Computed values

Formula, Space group, Case, Method, Remark, Defect formation enthalpy ΔH_f [eV]
D019 Co3Pt, P63/mmc, "neutral Co vacancy, 24-atom cell, Pt-rich", r2SCAN+rVV10, -, 1.77
HgZn2Te3, #8, "neutral point defect Te_Hg, pure-element reservoirs, 30-atom supercell", DFT (PBEsol), -, 1.79
La2YLuO6, #146, "neutral point defect Lu_La (site 2 of 2), pure-element reservoirs, 30-atom supercell", HSE06 hybrid DFT, -, -0.34
ordered Mg0.2Hg0.8Se0.2Te0.8, #44, "neutral point defect Va_Hg (site 4 of 4), pure-element reservoirs, 30-atom supercell", r2SCAN meta-GGA, -, 1.92
Ga5AlNP5, #6, "neutral point defect P_Ga (site 1 of 5), pure-element reservoirs, 24-atom supercell", PBEsol+D3(BJ), doubtful: it includes the strain energy of another functional's geometry, 2.34
LaNi3Cu2, #191, "neutral point defect La_i, pure-element reservoirs, 36-atom supercell", r2SCAN+SOC, doubtful: it includes the strain energy of another functional's geometry, 0.85
Na2HOBr, #11, "neutral point defect Li_i, pure-element reservoirs, 30-atom supercell", TM, doubtful: it includes the strain energy of another functional's geometry, 1.17
Co2PtTe4, #227, "neutral point defect Va_Pt, pure-element reservoirs, 28-atom supercell", PET-OMat-S (machine-learned potential), -, 0.49
ordered Hg0.5Zn0.5S0.25Te0.75, #8, "neutral point defect Va_Zn (next to 4 Te), pure-element reservoirs, 32-atom supercell", MACE-MPA-0 (machine-learned potential), -, 1.64
ordered W0.5Mo0.5STe, #164, "neutral point defect Va_Te (site 2 of 2), pure-element reservoirs, 48-atom supercell", r2SCAN+rVV10, -, 1.90
Ru3Sn2S2, #166, "neutral point defect Sn_Ru, pure-element reservoirs, 28-atom supercell", HSE06 hybrid DFT, doubtful: it includes the strain energy of another functional's geometry, 0.47
MgZn5S3Te3, #156, "neutral point defect Va_S (site 1 of 3), pure-element reservoirs, 36-atom supercell", PET-OMat-S (machine-learned potential), -, 3.13